{"compound": "ZnTlGaO₄", "space_group": "R3m, #160", "system": "neutral Ga antisite on the Tl site (GaTl), 28-atom cell, from the pure elements", "method": "GGA-PBE", "defect formation energy [eV]": -2.51}
{"compound": "InGaO₃", "space_group": "P6₃/mmc, #194", "system": "neutral In monovacancy (VIn), 30-atom cell", "method": "DFT-LDA", "net spin moment of the cell [μB]": 3, "largest spin moment on one atom [μB]": 0.362}
{"compound": "TiO₂", "space_group": "Pnma, #62", "system": "neutral O monovacancy (VO) (3-fold site), 24-atom cell", "method": "r2SCAN meta-GGA", "theoretical widest gap near the Fermi level [eV]": 2.784, "theoretical gap between filled and empty levels [eV]": 0.463, "experiment": "undoped TiO2 (anatase, I41/amd): band gap 3.2 eV"}
{"compound": "SnGeSiN₄", "space_group": "Pm, #6", "system": "Sb substitutional on Ge (SbGe) (site 1 of 2), 1 in 4", "method": "PET-OMat-S (machine-learned potential)", "substitution energy [eV]": 2.59}